Within DFT (PBE), Se substituting for P (site 2 of 2) in In3P2As (space group P3m1) (12.5% Se) is found to have a calculated energy separation between the highest filled and lowest empty states of 0.000 eV.